Within rev-vdW-DF2, TlAl2CAs [P4mm] (on the lattice of TlAl2CP) (remark: doubtful) is found to have a density of states within about 0.2 eV of the Fermi level of 0.121 states/eV per atom. Within PBE, monoclinic WGeSiS₆ [P2] is found to have a mean electron effective mass of 0.65 m_e. Within LDA, orthorhombic NbTi₃Si₄ [Pmmm] (remark: doubtful: it includes the strain energy of another functional's geometry) is found to have a formation energy of -0.58 eV/atom. orthorhombic YRe₂SiC [Cmcm] (under uniaxial strain of +0.75% in the [100] direction) was studied in revPBE, where its density of states within about 0.2 eV of the Fermi level equals 0.429 states/eV per atom.